First-principles data

| formula | case | method | remark | result |
|---|---|---|---|---|
| the gas-phase abstraction B(CH3)3 + O → B(CH2)(CH3)2 + OH | - | PW6B95-D3(BJ)//ωB97X-D3(BJ) | - | reaction enthalpy at 298 K -27.4 kJ/mol |
| gas-phase abstraction reaction of Zn(C₂H₅)₂ with CH₃ to give Zn(C₂H₄)(C₂H₅) and CH₄ | - | r²SCAN-D4//ωB97X-D3(BJ) | - | reaction enthalpy at 298 K -52.2 kJ/mol |
| gas-phase reaction GeH₃OH + H₂O → GeH₂(OH)₂ + H₂ | - | PBE0-D3(BJ)//ωB97X-D3(BJ) | - | reaction enthalpy at 298 K -28.9 kJ/mol |
| gas-phase reaction Si(CH₃)₃(OCH₃) + CH₃OH → Si(CH₃)₂(OCH₃)₂ + CH₄ | - | CCSD(T)//ωB97X-D3(BJ) | - | reaction enthalpy at 298 K -121.2 kJ/mol |
| gas-phase protolysis NbH3Cp2 + HCOOH → NbH3(HCOO)Cp + CpH | - | r²SCAN-D4//ωB97X-D3(BJ) | the same calculation in ωB97M-V missed its lab check on transition metals' reaction enthalpies | reaction enthalpy at 298 K 84.5 kJ/mol |
| gas-phase abstraction Ti(CH3CH(CH3)O)4 + OH → Ti(CH3CH(CH3)O)3(CH3C(CH3)O) + H2O | - | PBE0-D3(BJ)//ωB97X-D3(BJ) | the same calculation in ωB97M-V missed its lab check on transition metals' reaction enthalpies | reaction enthalpy at 298 K -119.8 kJ/mol |
| vapor-phase protonolysis of Mo(N(CH₃)₂)4 with N₂H₄, yielding Mo(N(CH₃)₂)3(NH₂NH) + HN(CH₃)₂ | - | r²SCAN-D4//ωB97X-D3(BJ) | the same calculation in ωB97M-V missed its lab check on transition metals' reaction enthalpies | reaction enthalpy at 298 K 0.6 kJ/mol |
| gas-phase oxidative addition of Cl₂ to RhCl(CO) to form RhCl₃(CO) | - | PBE0-D3(BJ)//ωB97X-D3(BJ) | the same calculation in ωB97M-V missed its lab check on transition metals' reaction enthalpies | reaction enthalpy at 298 K -201.0 kJ/mol |
| gas-phase reaction CoCp(CO)2 + SiH(OSiH3)3 → CoH(CO)2 + Si(OSiH3)3(cyclo[CHCHCHCHCH]) | second reactant: a molecular model of a hydride; surface modeled: silica | PBE0-D3(BJ)//ωB97X-D3(BJ) | not checked against measurements | reaction enthalpy at 298 K 171.1 kJ/mol |
| the gas-phase oxidative addition Rh(C2H4)(acac) + HF → RhH(C2H4)(acac)F | acac: acetylacetonate | r²SCAN-D4//ωB97X-D3(BJ) | the same calculation in ωB97M-V missed its lab check on transition metals' reaction enthalpies; a species has a lower, rearranged form | reaction enthalpy at 298 K -84.7 kJ/mol |
| the gas-phase abstraction MoH2(EtCp)2 + CH3 → MoH(EtCp)2 + CH4 | - | PBE0-D3(BJ)//ωB97X-D3(BJ) | the same calculation in ωB97M-V missed its lab check on transition metals' reaction enthalpies | reaction enthalpy at 298 K -155.6 kJ/mol |
| gas-phase ligand exchange Rh(hfac)(CO)2 + SiH2Cl2 → RhH(CO)2 + SiHCl2OC(CF3)(CHC(CF3)(O)) | hfac: hexafluoroacetylacetonate | ωB97M-V//ωB97X-D3(BJ) | not checked against measurements | reaction enthalpy at 298 K 93.7 kJ/mol; Gibbs energy of reaction at 100 °C and 1 bar 80.4 kJ/mol; Gibbs energy of reaction at 200 °C and 1 bar 77.1 kJ/mol; Gibbs energy of reaction at 300 °C and 1 bar 73.8 kJ/mol; Gibbs energy of reaction at 400 °C and 1 bar 70.5 kJ/mol |